PBEsol gives a (10-11) surface slab of Rb2HfCl6 (~12 Å slab cut parallel to {111} of the cubic parent structure, with K occupying the outermost Rb sites) (remark: doubtful: the cells may differ in a second way, such as a distortion that only some of them made, so their differences needn't come from the stated change) a nearest-neighbor distance between a substituted site and the rest of the film of 3.196 angstrom.